Calculated properties

At the r2SCAN+rVV10 with HSE06 band edges level, a vertical MoₓW₁₋ₓTe₂ (x = 0.25)/PtTeS heterostructure of monolayers (remark: unreliable, as it has next to no gap; this method failed a lab check: barrier for holes) shows a valence-band edge of PtTeS above that of Mo₀.₂₅W₀.₇₅Te₂ of -1.130 eV.

At the r2SCAN+rVV10 with HSE06 band edges level, a vertical MoSeTe/WSe₂ heterostructure of monolayers (remark: this method failed a lab check: barrier for holes) shows a valence-band edge of WSe₂ above that of MoSeTe of -0.211 eV.

According to r2SCAN+rVV10 with HSE06 band edges, a vertical GeI₂/PdS₂ heterostructure of monolayers (remark: this method failed a lab check: barrier for holes) has a valence-band edge of PdS₂ above that of GeI₂ of 0.079 eV.

According to r2SCAN+rVV10 with HSE06 band edges, a vertical GaS/GaTe heterostructure of monolayers (remark: this method failed a lab check: barrier for holes) has a valence-band edge of GaTe above that of GaS of 1.210 eV.

At the r2SCAN+rVV10 with HSE06 band edges level, a vertical WTe₂/TiNBr heterostructure of monolayers (remark: unreliable, as it has next to no gap; this method failed a lab check: barrier for holes) shows a valence-band edge of TiNBr above that of WTe₂ of -1.032 eV.

At the r2SCAN+rVV10 with HSE06 band edges level, a vertical MoₓW₁₋ₓTe₂ (x = 0.25)/BiOBr heterostructure of monolayers (remark: unreliable, as it has next to no gap; this method failed a lab check: barrier for holes) shows a valence-band edge of BiOBr above that of Mo₀.₂₅W₀.₇₅Te₂ of -3.109 eV.

At the r2SCAN+rVV10 with HSE06 band edges level, a vertical MoₓW₁₋ₓS₂ (x = 0.5)/MoSe₂ heterostructure of monolayers (remark: this method failed a lab check: barrier for holes) shows a valence-band edge of MoSe₂ above that of Mo₀.₅W₀.₅S₂ of 0.473 eV.

According to r2SCAN+rVV10 with HSE06 band edges, a vertical InSe/PbBi₂Te₄ heterostructure of monolayers (remark: this method failed a lab check: barrier for holes) has a valence-band edge of PbBi₂Te₄ above that of InSe of 0.840 eV.

At the r2SCAN+rVV10 with HSE06 band edges level, a vertical MoTe₂/WTeS heterostructure of monolayers (remark: this method failed a lab check: barrier for holes) shows a valence-band edge of WTeS above that of MoTe₂ of -0.868 eV.

At the r2SCAN+rVV10 with HSE06 band edges level, a vertical PbI₂/MoₓW₁₋ₓS₂ (x = 0.75) heterostructure of monolayers (remark: this method failed a lab check: barrier for holes) shows a valence-band edge of Mo₀.₇₅W₀.₂₅S₂ above that of PbI₂ of 0.642 eV.

At the r2SCAN+rVV10 with HSE06 band edges level, a vertical InSe/Bi₂Te₂S heterostructure of monolayers (remark: this method failed a lab check: barrier for holes) shows a valence-band edge of Bi₂Te₂S above that of InSe of 0.776 eV.

At the r2SCAN+rVV10 with HSE06 band edges level, a vertical TeO₂/WSe₂ heterostructure of monolayers (remark: this method failed a lab check: barrier for holes) shows a valence-band edge of WSe₂ above that of TeO₂ of 1.403 eV.